Calculated properties

chalcopyrite CuInTe$_{2}$, neutral copper vacancy / r2SCAN+rVV10 / total magnetic moment change ΔM upon vacancy formation 0.00 μB
η-Mn$_{3}$N$_{2}$, neutral nitrogen vacancy / r²SCAN / total magnetic moment change ΔM upon vacancy formation 0.23 μB
AlCrO$_{3}$ (R-3, no. 148), neutral aluminum vacancy / r²SCAN / total magnetic moment change ΔM upon vacancy formation 1 μB
Cd3BeSe4 (I-42m), neutral Cd vacancy / r2SCAN+rVV10 / total magnetic moment change ΔM upon vacancy formation 0.00 μB
HfTeO5 (C2/c), neutral O vacancy / r²SCAN / total magnetic moment change ΔM upon vacancy formation 0.00 μB
NaAu$_{4}$Ga$_{2}$ (P2$_{1}$/c, no. 14), neutral sodium vacancy / r²SCAN / total magnetic moment change ΔM upon vacancy formation 0.00 μB
pyrite-type MgTe$_{2}$, neutral magnesium vacancy / r2SCAN+rVV10 / total magnetic moment change ΔM upon vacancy formation 0.00 μB
Hf$_{3}$C$_{2}$N (P-3m1, no. 164), neutral nitrogen vacancy / r²SCAN / total magnetic moment change ΔM upon vacancy formation 0.00 μB